Simulation summary

CO adsorbed on Si-terminated CoSi2(111) precovered with 3.6 CO per nm², simulation cell of 1.12 nm² in the surface plane by rev-vdW-DF2 => net Bader charge on the adsorbate -0.29 e, work function change on adsorption 0.03 eV, highest harmonic wavenumber of the adsorbate 1954 cm-1
cyclo-CH2CH2CHCHCH adsorption structure on Ru(10-15) by optB88-vdW//rev-vdW-DF2 (remark: the same calculation in rev-vdW-DF2 missed its lab check) => formation energy (against CH4(g) and H2(g)) 3.03 eV
α-quartz silicon dioxide, silicon vacancy (VSi), total spin moment of 1 μB in the -3 charge state and 0 μB in the -4 charge state, with a metastable structure in the -3 charge state by r2SCAN (remark: an unsure charge correction; less sure for a partly filled level; such values missed their lab check) => emission width at 0 K (electron capture at charge -3) 0.58 eV, emission width at 0 K (hole capture at charge -4) 0.56 eV
baddeleyite (zirconium dioxide), substitutional nitrogen on the oxygen site neighboring a hydrogen interstitial (N_O–H_i), charge -1, spin 1/2, on the O site with 3 Zr at a mean 2.09 Å, about C1 symmetry, nucleus: Zr with 7 O at 2.03 to 2.28 Å, 3.35 Å from the atom with the most spin by r²SCAN on HSE06 geometries (remark: this charge is never the stable one) => net spin on the atom (in its Voronoi cell) 0.056 electrons
amorphous mixed oxide of indium, gallium and zinc in the atomic proportions 3:2:1, In atom (with a share of the trapped electrons; neighbours O at 2.09, 2.12, 2.15 and 2.50 Å; nearest metal In at 2.92 Å; 3.59 Å from the defect) at interstitial H (charge -1; as a hydroxyl; nearest metals Ga at 2.4 Å, In at 2.8 Å, In at 2.9 Å, In at 3.1 Å and Ga at 3.1 Å) by r2SCAN (remark: not checked against measurements; a learned potential made the glass; metals trap two of the electrons, and in HSE06 such forms are almost never as stable as charge +1; includes a lasting rearrangement of the glass; without the cell's charged background, about 0.2 eV higher per unit of positive charge; with the core hole its sign may differ) => initial-state In 1s binding-energy shift (relative to its element's mean in the defect-free film) -0.25 eV, initial-state In 1s binding-energy shift (relative to the same atom without the defect) 0.22 eV
amorphous mixed oxide of indium, gallium and zinc in the atomic proportions 1:3:6, O atom (bonded to 1 Ga and 2 Zn; 3.85 Å from the defect) at an O vacancy holding one H (charge -1; as H on metal; the missing O was bonded to 1 Ga and 3 Zn; nearest metals Zn at 1.4 Å, Zn at 1.4 Å, Zn at 1.6 Å, Zn at 3.4 Å and Zn at 3.4 Å) by r2SCAN (remark: not checked against measurements; a learned potential made the glass; metals trap two of the electrons, and in HSE06 such forms are almost never as stable as charge +1; without the cell's charged background, about 0.2 eV higher per unit of positive charge; with the core hole its sign may differ) => initial-state O 1s binding-energy shift (relative to its element's mean in the defect-free film) 0.10 eV, initial-state O 1s binding-energy shift (relative to the same atom without the defect) -0.10 eV
ScF3(100) at its fivefold site, reaction Sc* + F* + HCl(g) → ScCl* + HF(g) at a top Sc atom (originally bonded to 5 F), 1.62 nm² cell by ωB97M-V//r²SCAN+rVV10 (remark: not checked against measurements) => reaction energy of the ligand's uptake -0.02 eV
reaction CH2CCHCCH2* + O* → CH2CCHCCH* + OH* on the Mo(111) surface by r²SCAN+rVV10//rev-vdW-DF2 (remark: the same calculation in rev-vdW-DF2 missed its lab check) => activation barrier from the separately adsorbed reactants 1.18 eV